## As1 Fe1 Nb1 (space group #216)
r²SCAN results
remark: without LO-TO splitting
highest zone-center phonon: 284 cm-1

## Br2 Nb1 Te2 (space group #2)
rVV10 results
remark: without LO-TO splitting
highest zone-center phonon: 248 cm-1

## O3 Ti1 Zn1 (space group #2)
GGA-PBEsol results
remark: without LO-TO splitting
highest zone-center phonon: 840 cm-1

## Cu1 O1 Sc2 (space group #160)
GGA-PBEsol results
remark: without LO-TO splitting
highest zone-center phonon: 379 cm-1

## Au4 Pd1 Sn1 (space group #12), biaxially strained by +1.5% in the (010) plane
r²SCAN results
remark: without LO-TO splitting
highest zone-center phonon: 137 cm-1

## Br6 Cs1 Pb1 Sb1 (space group #149)
MACE-MPA-0 (machine-learned potential) results
remark: without LO-TO splitting
highest zone-center phonon: 176 cm-1

## C1 Cd1 N2 (space group #166)
GGA-PBEsol results
remark: without LO-TO splitting
highest zone-center phonon: 2017 cm-1

## Mo1 N2 Zn1 (space group #194)
GGA-PBEsol results
remark: without LO-TO splitting
highest zone-center phonon: 724 cm-1

## LiMoOsGa (space group F-43m)
HSE results
remark: without LO-TO splitting
highest zone-center phonon: 457 cm-1

## Cu1 Ti5 (space group #65)
GGA-PBEsol results
remark: without LO-TO splitting
highest zone-center phonon: 266 cm-1

## Al5 Co1 Y1 (space group #123), uniaxial strain ∥ [100]: +1%
HSE results
remark: without LO-TO splitting
highest zone-center phonon: 397 cm-1

## Hg1 Sc2 Se2 Te2 (space group #5), +3% equibiaxial strain in (001), other strain components zero
r²SCAN results
remark: without LO-TO splitting
highest zone-center phonon: 271 cm-1